Crystal  System  Theory  Remark  Decimal logarithm of the gas-phase pressure in bar at 25 °C  Decimal logarithm of the gas-phase pressure in bar at 100 °C  Decimal logarithm of the gas-phase pressure in bar at 400 °C
added oxygen atom in amorphous Zr41Si11N48  averaged over models, preferred site half filled, in equilibrium with ³O2 as an ideal gas  PBEsol on rescaled r2SCAN geometries  not checked against measurements; a most stable site has a host atom moved to another place, and a lower one may have been missed; the glass itself settled at a site, which makes this unsure; a site's energy may be too low, if the glass itself settled; a learned potential made the glass  -155.9  -122.6  -63.8
added nitrogen atom in amorphous Ti37Al27C36  gas-phase N2 in equilibrium with the half-filled most stable site, ideal-gas approximation, mean over simulation cells  DFT-r2SCAN  not checked against measurements; the glass itself settled at a site, which makes this unsure; a cell of the glass isn't fully settled; a most stable site has a host atom moved to another place, and a lower one may have been missed; a learned potential made the glass  -73.1  -56.6  -27.4
added argon atom in amorphous TiN  mean over cells, most stable site half filled in equilibrium with ideal Ar gas  PBEsol on rescaled r2SCAN geometries  not checked against measurements; the glass itself settled at a site, which makes this unsure; a most stable site has a host atom moved to another place, and a lower one may have been missed; a site's energy may be too low, if the glass itself settled; a learned potential made the glass  44.9  37.2  23.6
an extra He atom in amorphous W2N  mean over cells, most stable site half filled in equilibrium with ideal He gas  PBEsol on rescaled r2SCAN geometries  not checked against measurements; a cell of the glass isn't fully settled; a learned potential made the glass  23.0  19.6  13.5
an extra O atom in amorphous Ta39Al14N47  mean over cells, most stable site half filled in equilibrium with ideal triplet O2 gas  RPBE on rescaled r2SCAN geometries  not checked against measurements; a most stable site has a host atom moved to another place, and a lower one may have been missed; the glass itself settled at a site, which makes this unsure; a learned potential made the glass  -124.1  -97.2  -49.6
an extra S atom in amorphous WSi2  mean over cells, most stable site half filled in equilibrium with ideal triplet S2 gas  DFT-r2SCAN  not checked against measurements; a most stable site has a host atom moved to another place, and a lower one may have been missed; a learned potential made the glass  -13.3  -8.6  -0.3